Calculated properties

WOF4 + SiH2Cl2 → W(SiH2ClO)ClF4 (addition, gas phase) / transition-state theory with Eckart tunneling on PBE0-D3(BJ)//ωB97X-D3(BJ) (remark: not checked against measurements; may be far slower at low pressure) / base-10 logarithm of the limiting high-pressure rate constant k∞ in cm³ molecule⁻¹ s⁻¹ at 100 °C: -25.5 / base-10 logarithm of the limiting high-pressure rate constant k∞ in cm³ molecule⁻¹ s⁻¹ at 200 °C: -23.2 / base-10 logarithm of the limiting high-pressure rate constant k∞ in cm³ molecule⁻¹ s⁻¹ at 300 °C: -21.7 / base-10 logarithm of the limiting high-pressure rate constant k∞ in cm³ molecule⁻¹ s⁻¹ at 400 °C: -20.6